Computed values

Compound & Case & Functional & Result \\
\hline
hydroxylated monoclinic ZrO$_{2}$(001) surface bearing 7.5 bridging OH per nm² & reaction O-AlMe(OiPr)* + H2O → O-Al(OH)(OiPr)* + CH4 (co-reactant's ligand exchange; following O-H* + AlMe2(OiPr) → O-AlMe(OiPr)* + CH4; the grafted Al is bonded to two O and one OH of the surface), cell area 1.07 nm² & r2SCAN+rVV10 & ZPE(TS) − ZPE(adsorbed reactants) -0.10 eV; ZPE contribution to the barrier height measured from the separated reactants 0.01 eV; ZPE correction to E$_{ads}$ (before reaction) 0.11 eV; ZPE(separated products) − ZPE(separated reactants) 0.09 eV \\
InP(110) surface without adsorbates & reaction WF6 → WF5* + F* (dissociative adsorption), 1.47 nm² supercell & r2SCAN+rVV10 & difference in zero-point energy between the transition state and the adsorbed state -0.03 eV; zero-point vibrational energy (ZPVE) correction to the TS energy, relative to the separated reactants 0.00 eV; ΔZPE_ads before reaction 0.02 eV; zero-point vibrational energy (ZPVE) correction to the reaction energy of the product relative to the separated reactants -0.03 eV \\